{"formula": "ScZr4Se8", "sg": "R-3m", "xc": "mBEEF", "average DOS within approximately ±0.4 eV of the Fermi level [states/eV per atom]": 0.415}